Computed values

PtSn2ZrSe8 (C2/m), under +4.5% shear between [001] and [010] by PET-OMat-S (machine-learned potential) -> strain-induced change in total energy 2.214 meV/atom, τ 0.599 GPa
LiAsF6 (R-3), -3% [11-20] uniaxial strain, lateral dimensions fixed by LDA -> strain-induced change in total energy 2.291 meV/atom, σ_uniaxial (tensile > 0) -2.470 GPa
TiPbS3 (R3m), +3% [11-20] uniaxial strain by LDA -> strain-induced change in total energy 5.095 meV/atom, σ_uniaxial (tensile > 0) 2.509 GPa
Si5Ge3Sn2 (R3m), -0.75% biaxial strain in the (0001) plane by MACE-MPA-0 (machine-learned potential) -> strain-induced change in total energy 1.134 meV/atom, direction-averaged in-plane stress σip (positive for tension) -1.021 GPa
cinnabar (HgS) (P3221), -3% (0001) biaxial strain by PET-OMat-S+D3(BJ) (machine-learned potential) -> strain-induced change in total energy 5.736 meV/atom, direction-averaged in-plane stress σip (positive for tension) -1.379 GPa
Sn2Si3Ge5 (Imm2), +3% uniaxial strain along [010], other dimensions held by PBEsol -> strain-induced change in total energy 8.497 meV/atom, σ_uniaxial (tensile > 0) 3.691 GPa
elpasolite AlNaK2F6, -2% (111) biaxial strain by PBEsol -> strain-induced change in total energy 3.226 meV/atom, direction-averaged in-plane stress σip (positive for tension) -1.984 GPa
Ni3CoSi8 (Cmmm), ε_biax = +1% in the (001) plane, all other strains zero by MACE-MPA-0 (machine-learned potential) -> strain-induced change in total energy 3.134 meV/atom, direction-averaged in-plane stress σip (positive for tension) 3.627 GPa
Cs2LaYZn2Te6 (C2/m), +2% uniaxial strain along [001] by PET-OMat-S (machine-learned potential) -> strain-induced change in total energy 2.074 meV/atom, σ_uniaxial (tensile > 0) 0.848 GPa
VTi3O8 (Immm), -0.5% [010] uniaxial strain by CHGNet 0.3.0 (machine-learned potential) -> strain-induced change in total energy 0.179 meV/atom, σ_uniaxial (tensile > 0) -0.726 GPa
Cs2SnI6 (Fm-3m), -1% biaxial strain in the (001) plane by WC -> strain-induced change in total energy 0.370 meV/atom, direction-averaged in-plane stress σip (positive for tension) -0.203 GPa
ordered NiSi0.25Ge0.75 (Pm), -1.6% (100) biaxial strain by PET-OMAD-S (machine-learned potential) -> strain-induced change in total energy 3.139 meV/atom, direction-averaged in-plane stress σip (positive for tension) -2.529 GPa
VTa2N3 (P-6), -1.5% (0001) biaxial strain by PBE -> strain-induced change in total energy 10.55 meV/atom, direction-averaged in-plane stress σip (positive for tension) -10.17 GPa
ordered Hg0.5Zn0.5Te (P-4m2), -2.25% [110] uniaxial strain by PET-OMat-S+D3(BJ) (machine-learned potential) -> strain-induced change in total energy 1.216 meV/atom, σ_uniaxial (tensile > 0) -0.555 GPa
HfSe2, nanosheet, biaxial strain ε∥ = -1% by PET-OMAD-S (machine-learned potential) -> strain-induced change in total energy 2.319 meV/atom, average in-plane stress (tensile positive) -1.005 N/m
Cu2O (Pn-3m), +2% [110] uniaxial strain, lateral dimensions fixed by PBEsol (remark: doubtful) -> strain-induced change in total energy 0.990 meV/atom
ordered Mg0.75Zn0.25O (R-3m), -1.5% (10-10) biaxial strain by PET-OMat-S+D3(BJ) (machine-learned potential) -> strain-induced change in total energy 4.888 meV/atom, direction-averaged in-plane stress σip (positive for tension) -5.643 GPa
HgCdSTe (P3m1), +1.5% uniaxial strain along [11-20] by Stillinger-Weber (force field) -> strain-induced change in total energy 1.072 meV/atom, σ_uniaxial (tensile > 0) 0.804 GPa
GaScYN3 (Imm2), +1.5% (001) biaxial strain by MACE-MPA-0+D3(BJ) (machine-learned potential) -> strain-induced change in total energy 6.108 meV/atom, direction-averaged in-plane stress σip (positive for tension) 5.429 GPa
Bi6TeSe5 (P3m1), -1.5% (0001) biaxial strain by GFN1-xTB (tight binding) -> strain-induced change in total energy 2.659 meV/atom, direction-averaged in-plane stress σip (positive for tension) -1.024 GPa
GaInO3 (Cm), +3% [001] uniaxial strain by LDA -> strain-induced change in total energy 5.037 meV/atom, σ_uniaxial (tensile > 0) 4.548 GPa
ordered InSb0.25As0.75 (P-43m), under +1.12% shear between [110] and [001] by PBE -> strain-induced change in total energy 0.285 meV/atom, τ 0.291 GPa
LaHg2 (P6/mmm), -1% biaxial strain in the (0001) plane by PET-OMat-S (machine-learned potential) -> strain-induced change in total energy 1.432 meV/atom, direction-averaged in-plane stress σip (positive for tension) -0.867 GPa
ordered PdSn0.5Ge0.5 (Pmn21), -3% [100] uniaxial strain by LDA (remark: doubtful) -> strain-induced change in total energy 2.793 meV/atom
L12 Pt3Cu (Pm-3m), under +1.2% shear between [110] and [001] by MEAM (force field) -> strain-induced change in total energy 0.459 meV/atom, τ 0.852 GPa
InKS2 (R-3m), -0.75% (0001) biaxial strain by MACE-MPA-0 (machine-learned potential) -> strain-induced change in total energy 0.917 meV/atom, direction-averaged in-plane stress σip (positive for tension) -0.807 GPa
BiSbSTe2 (Cm), +0.8% (100) biaxial strain by PET-OMat-S+D3(BJ) (machine-learned potential) -> strain-induced change in total energy 0.665 meV/atom, direction-averaged in-plane stress σip (positive for tension) 0.448 GPa
B1 KCl, -2.4% (001) biaxial strain by PBEsol -> strain-induced change in total energy 5.451 meV/atom, direction-averaged in-plane stress σip (positive for tension) -1.325 GPa
Cu2AgNi (P21/m), -1% (010) biaxial strain by EAM (force field) -> strain-induced change in total energy 1.395 meV/atom, direction-averaged in-plane stress σip (positive for tension) -1.663 GPa
half-Heusler NiErSb (F-43m), -0.75% (001) biaxial strain by MACE-MPA-0 (machine-learned potential) -> strain-induced change in total energy 1.613 meV/atom, direction-averaged in-plane stress σip (positive for tension) -1.653 GPa
AlInScN3 (P3m1), -1.5% [1-100] uniaxial strain by PET-OMAD-S (machine-learned potential) -> strain-induced change in total energy 2.560 meV/atom, σ_uniaxial (tensile > 0) -5.161 GPa
ordered Sr0.5Ca0.5TiO3 (Cmcm), -1.5% (010) biaxial strain by PET-MAD-S 1.6 (machine-learned potential) -> strain-induced change in total energy 4.977 meV/atom, direction-averaged in-plane stress σip (positive for tension) -4.529 GPa